First-principles data

[vdW-DF-cx] Nd2NI3 (C2/m): ΔE_f = -1.51 eV atom⁻¹
[r²SCAN] MnAlAs2 (#156): ΔE_f = -0.33 eV atom⁻¹